First-principles data

When iron oxychloride (FeOCl) [Pmn21] is calculated with r²SCAN+rVV10, the largest atom-resolved magnetic moment is 3.56 Bohr magnetons, the spontaneous magnetization is 0.00 T and the energy of the lowest non-ferromagnetic order relative to the ferromagnetic state is -321.5 meV per magnetic atom.
We ran r2SCAN meta-GGA on KCoCl4 [C2/c] and found that its cell volume per atom is 26.0 Å³/atom.